Calculated properties

At the DFT (r2SCAN) level, a dangling bond on a Si atom with two Si-Ge bonds and one Si-O bond near the interface of a HfO2/SiO2 gate stack on Si0.75Ge0.25(001) pseudomorphically strained to Si (0.4 Å into the Si0.75Ge0.25 from interface 4, the lower (001) face of Si0.75Ge0.25 against SiO2, total charge +1, reaction: Si-H → bare Si + H on a nearby anion) (remark: one path at one site in one model; the products have a lower arrangement; the same calculation in HSE06 missed its lab check) shows a final-state energy relative to the neutral passivated site and a hole at the Si0.75Ge0.25 valence-band maximum of 2.65 eV.
According to rev-vdW-DF2, Rh(hfac)(CO)2* → Rh(hfac)(CO)* + CO* on Rh(111) at 7.6 H per nm² precoverage (1.57 nm² cell, hfac: hexafluoroacetylacetonate) (remark: the barrier may be too high, as the path starts above the reactants' lowest state) has a d_TS(Rh-O), breaking bond of 2.54 Å, an imaginary frequency of the transition state (magnitude, rigid slab) of 78 cm⁻¹, a Bader charge on the adsorbate in the transition state (net) of -0.99 e and a zero-point energy contribution to the forward activation barrier of -0.04 eV.
According to DFT (r2SCAN), the O–vacancy complex (O_As–v_As) in gallium arsenide (GaAs) (total spin moment of 0 μB in the 0 charge state and 1 μB in the -1 charge state) (remark: one charge is never the lowest (negative U); the same atoms are lower as another defect; such energies were too low in their lab check) has a vertical optical ionization energy, electron to the conduction band, initial charge state -1 of 0.36 eV and a vertical photoluminescence energy for hole capture at charge -1 of 0.60 eV.
At the HSE06 on r2SCAN geometries level, a knocked-on gallium atom in gallium phosphide (GaP) (space group #216) (primary knock-on atom with 4 bonds to P, given 27.1 eV of kinetic energy along [-1 0.15 0.55], 46° from head-on with a bonded neighbor, aimed 1.1 Å wide of the P atom 4.4 Å ahead, one 144-atom simulation at 0 K) (remark: not checked against measurements) shows a maximum potential energy along the trajectory relative to the perfect crystal of 19.44 eV.